NiTi2NbN5 (Cm) | HSE | E_f -1.07 eV/atom
Ni2GeS4 (Pnma) | r²SCAN+rVV10 | net spin moment 0.00 μ_B/atom
Sc3SiS2 (Immm) | derived from r²SCAN and from the RPA on formation and cohesion (on r²SCAN's orbitals) | ΔEf(RPA) − ΔEf(DFT) 0.07 eV/atom
Si3As2S3 (Fm-3m) | r²SCAN+rVV10 | computed min. direct gap 2.17 eV
RhVS4 (C2221) | r²SCAN+rVV10 | maximum magnetic moment on an individual atom 0.55 μ_B | net magnetization 0.00 T | absolute DOS spin polarization at EF 0.00 % | ferromagnetic stabilization energy relative to the lowest competing magnetic order -6 meV per magnetic atom
HfRu2Te6 (Pnnm) | r²SCAN+rVV10 | density 8.25 g/cm³ | formation energy ΔEcp relative to the most competing phases 242 meV atom⁻¹ | cohesive energy per atom 4.26 eV/atom | DOS at the Fermi level 0.51 per eV per atom
GdY3RuI5 (P42/nnm) | r²SCAN | bulk modulus B0 22 GPa
NaCa6Mn7Te14 (R-3) | r²SCAN | mean atomic volume 28.4 Å³ per atom
MoS3 (Pc) | r²SCAN+rVV10 | computed band gap Eg 1.08 eV
K10MgSc8GeS20 (P2) | HSE | computed band gap Eg 1.94 eV
Ti5As2 (Pmc21) | r²SCAN+rVV10 | E_f -0.84 eV/atom
Tb2MgS4 (Cmc21) | r²SCAN (remark: 4f moments left out) | net spin moment 0.00 μ_B/atom
NaIn3 (Pm-3m), (221)-oriented surface | r²SCAN | surface energy 0.44 J m-2
Ga2RuOS2 (P1) | r²SCAN+rVV10 | E_f -0.91 eV/atom
MgAl2(CN2)4 (R-3m), (02-21)-oriented surface | r²SCAN+rVV10 | surface energy 0.73 J m-2
RbFeSiO4 (Cm) | r²SCAN | E_f -2.39 eV/atom